## CoAg3 [Pm-3m]
r2SCAN+SOC results
remark: doubtful
net magnetic moment μ: 0.50 μ_B/atom

## Nb5CoZn4 [#123], same cell size and shape as Hf5CoZn4
HSE06 results
net magnetic moment μ: 0.26 μ_B/atom

## Zr5Al2C2N [#166]
PET-OMat-S (machine-learned potential) results
V/N: 16.3 Å³/atom

## Ba2Mg4AlSn3 [#115]
PET-OMat-S (machine-learned potential) results
V/N: 29.0 Å³/atom

## ZrTaMo2S8 [#25], +2% equibiaxial strain in (010)
vdW-DF-C09 results
electronic DOS in a window of about ±0.4 eV centered on the Fermi energy: 0.539 states/eV per atom

## Co2NiCu3Sn2 [Pm], +1% uniaxial strain along [001], other dimensions held
SOGGA11 results
net magnetic moment μ: 0.20 μ_B/atom

## molybdenum [#229], +2.4% axial strain along [001] at fixed cross-section
PBEsol results
calculated band gap: 0.00 eV
experiment: unstrained Mo (Im-3m): band gap = 0 eV (a metal, no gap)

## TiV2TaC4 [P2/m]
r2SCAN results
⟨d⟩ from the V site to its 6 NNs: 2.111 Å